Formula & Symmetry & Method & Result \\
\hline
LaPdSn$_4$ & #63 & r²SCAN & electrons per atom (filled shells, Sn 5s) 1.5; band centre from the Fermi level (filled shells, Sn 5s) -7.15 eV; electrons per atom (filled shells, Sn 5p) 2.5; band centre from the Fermi level (filled shells, Sn 5p) -2.88 eV \\
Mg$_3$Rh$_2$Ag$_2$ & #65 & r²SCAN & volume 16.5 Å³/atom \\
CuAgIn$_2$ & #38 & r²SCAN & resistivity times mean free path along worst axis 11.8 ×10⁻¹⁶ Ω m² \\
C16H20FeN14S2 & P-1 & r²SCAN & r2SCAN gap without the coupling 2.72 eV \\